## KLaVWO6 (R-3), (11-20) surface
r²SCAN results
surface energy σ: 1.26 J/m^2

## Mn9Co16Si7 (Fm-3m)
r²SCAN results
volume: 11.0 Å³/atom

## Y2Fe4SnGe3 (Amm2, orthorhombic)
r²SCAN results
shear modulus μ: 47 GPa
tensile modulus: 122 GPa

## Cu5Si2 (C2/m, monoclinic)
PET-MAD, harmonic, on a structure that the potential relaxed and DFT didn't results
wavenumber of the lowest-lying q = 0 optical phonon computed with an ML potential (negative for an unstable mode): 90 1/cm
maximum phonon frequency at Γ from a machine-learned interatomic potential (no NAC): 352 1/cm
lowest phonon frequency at cell-doubling wavevectors from a machine-learning potential (negative if imaginary): 66 1/cm
imaginary soft-mode frequency from an ML potential (most negative value, 0 if none): 0 1/cm
highest phonon wavenumber calculated with a machine-learning force field: 353 1/cm
average phonon frequency from a machine-learning interatomic potential: 193 1/cm